Simulation summary

| crystal | space group | method | remark | result |
|---|---|---|---|---|
| HgLi4N2 | R-3m, no. 166 | DFT (PBEsol) | - | single-crystal elastic constant C13 28.72 GPa; single-crystal elastic constant C33 235.3 GPa; single-crystal elastic constant C44 37.32 GPa; ν_H 0.226; polycrystalline longitudinal sound velocity 4.786 km s⁻¹; polycrystalline transverse sound velocity 2.848 km s⁻¹ |
| La2CCl2 | P-3m1, no. 164 | HSE06+D3(BJ) | - | single-crystal elastic constant C13 21.28 GPa; single-crystal elastic constant C33 45.83 GPa; single-crystal elastic constant C44 15.46 GPa; ν_H 0.278 |
| BeMgGe2As4 | I-4, no. 82 | DFT (r2SCAN) | - | single-crystal elastic constant C13 49.65 GPa; single-crystal elastic constant C33 107.7 GPa; single-crystal elastic constant C44 51.06 GPa; ν_H 0.255; polycrystalline longitudinal sound velocity 5.192 km s⁻¹; polycrystalline transverse sound velocity 2.976 km s⁻¹ |
| Al2GaIn2P5 | I-4m2, no. 119 | DFT (PBEsol) | - | single-crystal elastic constant C13 59.87 GPa; single-crystal elastic constant C33 113.1 GPa; single-crystal elastic constant C44 52.29 GPa; ν_H 0.279; Vickers hardness (empirical model) 6.087 GPa; polycrystalline longitudinal sound velocity 5.889 km s⁻¹ |
| NbTl2KSe4 | I-42m, no. 121 | DFT (PBEsol) | - | single-crystal elastic constant C13 9.17 GPa; single-crystal elastic constant C33 32.54 GPa; single-crystal elastic constant C44 2.03 GPa; ν_H 0.388 |
| Au3VY2 | R-3m, no. 166 | DFT (PBEsol) | - | single-crystal elastic constant C13 82.16 GPa; single-crystal elastic constant C33 186.4 GPa; single-crystal elastic constant C44 43.09 GPa; maximum site-projected spin moment 2.250 Bohr magnetons; ν_H 0.347; polycrystalline longitudinal sound velocity 3.708 km s⁻¹ |
| Al2Ca3O6 | I4/mmm, no. 139 | vdW-DF2 | - | single-crystal elastic constant C13 60.82 GPa; single-crystal elastic constant C33 247.2 GPa; single-crystal elastic constant C44 71.47 GPa; ν_H 0.295 |
| RbKLiP | P63mc | HISS | doubtful: it relaxed to a cell whose proportions differ from the given one's by over 8% | single-crystal elastic constant C13 7.95 GPa; single-crystal elastic constant C33 6.65 GPa; single-crystal elastic constant C44 9.83 GPa; ν_H 0.248; polycrystalline longitudinal sound velocity 3.008 km s⁻¹; polycrystalline transverse sound velocity 1.740 km s⁻¹ |
| RbCsH2 | R3m, no. 160 | optB88-vdW | - | single-crystal elastic constant C13 4.08 GPa; single-crystal elastic constant C33 31.19 GPa; single-crystal elastic constant C44 7.31 GPa; ν_H 0.230; polycrystalline longitudinal sound velocity 2.680 km s⁻¹; polycrystalline transverse sound velocity 1.587 km s⁻¹ |
| GaNbO4 | I-4m2 | DFT (PBEsol) | - | single-crystal elastic constant C13 143.6 GPa; single-crystal elastic constant C33 187.4 GPa; single-crystal elastic constant C44 34.01 GPa; ν_H 0.378; polycrystalline longitudinal sound velocity 6.888 km s⁻¹; polycrystalline transverse sound velocity 3.049 km s⁻¹ |
| KLiMgTe2 | P3m1 | DFT (PBEsol) | - | single-crystal elastic constant C13 12.37 GPa; single-crystal elastic constant C33 36.65 GPa; single-crystal elastic constant C44 13.96 GPa; ν_H 0.258; polycrystalline longitudinal sound velocity 3.428 km s⁻¹; polycrystalline transverse sound velocity 1.956 km s⁻¹ |
| TiVN | P3m1 | hybrid DFT (HSE06) | - | single-crystal elastic constant C13 111.5 GPa; single-crystal elastic constant C33 508.6 GPa; single-crystal elastic constant C44 95.81 GPa; ν_H 0.290; polycrystalline longitudinal sound velocity 8.462 km s⁻¹; polycrystalline transverse sound velocity 4.604 km s⁻¹ |
| TaRh2Zn | I4/mmm | hybrid DFT (HSE06) | - | single-crystal elastic constant C13 205.9 GPa; single-crystal elastic constant C33 336.5 GPa; single-crystal elastic constant C44 125.0 GPa; ν_H 0.320; polycrystalline longitudinal sound velocity 5.347 km s⁻¹; polycrystalline transverse sound velocity 2.752 km s⁻¹ |
| Pt3Ti3Ge2Si | P3m1, no. 156 | DFT (PBEsol) | - | single-crystal elastic constant C13 112.2 GPa; single-crystal elastic constant C33 289.7 GPa; single-crystal elastic constant C44 59.44 GPa; ν_H 0.327; polycrystalline longitudinal sound velocity 5.171 km s⁻¹; polycrystalline transverse sound velocity 2.624 km s⁻¹ |
| Cu2CaSiSe4 | I-42m, no. 121 | PBEsol+U+D4 | - | single-crystal elastic constant C13 54.67 GPa; single-crystal elastic constant C33 41.60 GPa; single-crystal elastic constant C44 9.27 GPa; ν_H 0.423; polycrystalline longitudinal sound velocity 3.481 km s⁻¹; polycrystalline transverse sound velocity 1.270 km s⁻¹ |
| InYSTe | R3m, no. 160 | DFT (PBEsol) | - | single-crystal elastic constant C13 24.81 GPa; single-crystal elastic constant C33 42.43 GPa; single-crystal elastic constant C44 17.17 GPa; ν_H 0.290; polycrystalline longitudinal sound velocity 3.265 km s⁻¹; polycrystalline transverse sound velocity 1.776 km s⁻¹ |
| TaLiO2 | P6_3/mmc, no. 194 | DFT (PBEsol) | - | single-crystal elastic constant C13 47.89 GPa; single-crystal elastic constant C33 257.5 GPa; single-crystal elastic constant C44 64.92 GPa; ν_H 0.227; polycrystalline longitudinal sound velocity 5.799 km s⁻¹; polycrystalline transverse sound velocity 3.446 km s⁻¹ |
| Ca3PIBr2 | P4/mmm, no. 123 | hybrid DFT (HSE06) | - | single-crystal elastic constant C13 13.71 GPa; single-crystal elastic constant C33 90.17 GPa; single-crystal elastic constant C44 19.13 GPa; ν_H 0.231; polycrystalline longitudinal sound velocity 4.479 km s⁻¹; polycrystalline transverse sound velocity 2.649 km s⁻¹ |
| CuPt2Mo | P4/mmm, no. 123 | DFT (PBEsol) | - | single-crystal elastic constant C13 198.8 GPa; single-crystal elastic constant C33 338.9 GPa; single-crystal elastic constant C44 144.6 GPa; unscreened plasma energy averaged over polarisation directions 6.064 eV; ω_p (basal plane) 6.275 eV; ħω_p,c 5.618 eV |
| Al2PtRu | P4/mmm, no. 123 | DFT (PBEsol) | - | single-crystal elastic constant C13 162.7 GPa; single-crystal elastic constant C33 311.7 GPa; single-crystal elastic constant C44 122.3 GPa; unscreened plasma energy averaged over polarisation directions 4.837 eV; ω_p (basal plane) 4.724 eV; ħω_p,c 5.056 eV |
| CuTaTiC | R3m, no. 160 | DFT (PBEsol) | - | single-crystal elastic constant C13 114.0 GPa; single-crystal elastic constant C33 243.1 GPa; single-crystal elastic constant C44 17.54 GPa; unscreened plasma energy averaged over polarisation directions 2.418 eV; ω_p (basal plane) 2.609 eV; ħω_p,c 1.980 eV |
| IrPt2Zn | P4/mmm | hybrid DFT (HSE06) | - | single-crystal elastic constant C13 200.5 GPa; single-crystal elastic constant C33 365.7 GPa; single-crystal elastic constant C44 136.0 GPa; ν_H 0.323; polycrystalline longitudinal sound velocity 4.601 km s⁻¹; polycrystalline transverse sound velocity 2.355 km s⁻¹ |
| Li3Ni | P4/mmm, no. 123 | DFT (PBEsol) | - | single-crystal elastic constant C13 21.14 GPa; single-crystal elastic constant C33 47.18 GPa; single-crystal elastic constant C44 11.53 GPa; unscreened plasma energy averaged over polarisation directions 5.737 eV; ω_p (basal plane) 6.378 eV; ħω_p,c 4.172 eV |
| AlPtRhHf | I-4m2, no. 119 | DFT (PBEsol) | - | single-crystal elastic constant C13 172.8 GPa; single-crystal elastic constant C33 310.5 GPa; single-crystal elastic constant C44 72.79 GPa; unscreened plasma energy averaged over polarisation directions 2.537 eV; direction-averaged resistivity scaling figure of merit (ρ_0λ) 40.74 10⁻¹⁶ Ω m²; out-of-plane (c-axis) ρλ product 22.19 10⁻¹⁶ Ω m² |